1. Nb3GaC [Cmcm, #63], neutral vacant Ga site (Va_Ga), 30-site supercell: r²SCAN+SOC mean density of states in a window of roughly ±0.4 eV centred on E_F 0.508 states/eV per atom
2. Zr6C3N [C2, #5]: r2SCAN mean density of states in a window of roughly ±0.4 eV centred on E_F 0.428 states/eV per atom, Hill shear modulus 114.4 GPa, E_VRH 280.2 GPa, ΔE_mix vs. Immm Zr3N2 and Immm Zr3C2 -16.59 meV/atom, Poisson's ratio (Voigt–Reuss–Hill average) 0.225, polycrystalline longitudinal sound velocity 7.096 km s⁻¹
3. K2WCl4Br2 [I4/m, #87], neutral vacant Cl site (Va_Cl), 36-site supercell: HSE06 (remark: doubtful: a missing or small moment may come from starting with too little spin, or none) mean density of states in a window of roughly ±0.4 eV centred on E_F 0.380 states/eV per atom
4. U2Co2In [P4/mbm], Zn substituting for In, 25% Zn: PBEsol+SOC mean density of states in a window of roughly ±0.4 eV centred on E_F 1.876 states/eV per atom
5. MnIr7 [I4/mmm, #139]: r²SCAN+rVV10 mean density of states in a window of roughly ±0.4 eV centred on E_F 0.890 states/eV per atom, max. atomic spin moment m_s 3.702 Bohr magnetons
6. Ca3LaPt8 [Cm, #8], Y at the Ca position (Y_Ca) (next to 4 Ca and 12 Pt), 1 in every 9 substituted: HSE06 mean density of states in a window of roughly ±0.4 eV centred on E_F 0.503 states/eV per atom
7. Mg5Zn [Pmmm, #47], Cd at the Zn position (Cd_Zn), 1 in every 12 substituted: HSE06 mean density of states in a window of roughly ±0.4 eV centred on E_F 0.340 states/eV per atom
8. CaNb3O8 [Cm, #8], neutral vacant Nb site (Va_Nb) (site 2 of 3), 36-site supercell: PBEsol mean density of states in a window of roughly ±0.4 eV centred on E_F 0.000 states/eV per atom
9. IrRh5Al6 [C2/m], Ge substituting for Al (next to 2 Ir and 6 Rh), 1 in 18: LDA mean density of states in a window of roughly ±0.4 eV centred on E_F 0.399 states/eV per atom
10. ZrNbGe2Sb2 [P4mm, #99], neutral C interstitial defect (C_i), 24-site supercell: r2SCAN mean density of states in a window of roughly ±0.4 eV centred on E_F 0.311 states/eV per atom
11. V2ReMoS8 [Pmm2, #25], neutral vacant S site (Va_S) (next to 2 Re and 1 V), 24-site supercell: HSE06 (remark: doubtful: the cells may be in different spin or electronic states, so their differences needn't come from the stated change) mean density of states in a window of roughly ±0.4 eV centred on E_F 0.204 states/eV per atom
12. BaAgO2 [P4/mmm, #123], Ca at the Ba position (Ca_Ba), doped with 25% calcium: HSE12s mean density of states in a window of roughly ±0.4 eV centred on E_F 0.126 states/eV per atom
13. HfZrSnN [P-6m2], neutral Hf vacancy, 32-atom cell: r2SCAN mean density of states in a window of roughly ±0.4 eV centred on E_F 0.389 states/eV per atom
14. YRhBC [P4/nmm, #129]: AM05 mean density of states in a window of roughly ±0.4 eV centred on E_F 0.468 states/eV per atom
15. SrScAs [I4/mmm, #139]: r2SCAN mean density of states in a window of roughly ±0.4 eV centred on E_F 0.975 states/eV per atom
16. SrRh2Ga2 [I4/mmm, #139], neutral N interstitial defect (N_i), 25-site supercell: PBEsol mean density of states in a window of roughly ±0.4 eV centred on E_F 0.258 states/eV per atom